With DFT (r2SCAN), we obtain for Ca4Mg3In2 (P-3m1, trigonal) a CIELAB lightness L* of 81, a CIELAB a* of 1, a CIELAB b* of 0.00 and a CIELAB chroma C* of 1.
With r2SCAN+rVV10, we obtain for La2YInN (P4/mmm, tetragonal) a mean Bader basin volume V_Bader of La of 24.4 Å³, a mean Bader basin volume V_Bader of Y of 18.9 Å³, a mean Bader basin volume V_Bader of In of 43.4 Å³ and a mean Bader basin volume V_Bader of N of 15.5 Å³.
Calculations on Mn2CuSnGe (Pmma) with DFT (r2SCAN) yield a bulk modulus K of 84 GPa.
With DFT (r2SCAN), we obtain for Pd7BiP2 (I4/mmm, tetragonal) a bulk modulus K of 152 GPa.